DFT results

We ran MPB, on r2SCAN on monoclinic Ba2TiO4 (gap: own) and found that its shortest wavelength at which a waveguide's dispersion is anomalous is 679 nm.